monoclinic TiBaO<sub>3</sub> [P2<sub>1</sub>/c, no. 14]
functional: r2SCAN
net spin moment: 0.00 Bohr magnetons per atom

tetragonal InPS<sub>4</sub> [I-4, no. 82]
functional: r2SCAN0
net spin moment: 0.00 Bohr magnetons per atom

Nb2Mn3Si [P63/mmc]
functional: r2SCAN
remark: the magnetic order is undecided
net spin moment: 0.00 Bohr magnetons per atom

tetragonal NiZnO<sub>2</sub> [P4/mmm, no. 123]
functional: r2SCAN
net spin moment: 0.00 Bohr magnetons per atom